Computed values

## NaLi2Bi (space group Fm-3m)
r2SCAN+rVV10 results
enthalpy of formation: -0.60 eV per atom

## ScMoO4 (space group P-1), ISPIN = 1
r2SCAN results
enthalpy of formation: -2.82 eV per atom

## Sr2Mg2Sb3 (space group C2/m)
r2SCAN+rVV10 results
enthalpy of formation: -0.98 eV per atom

## Cd3ZnSe4 (space group P-43m)
HSE06 results
enthalpy of formation: -0.78 eV per atom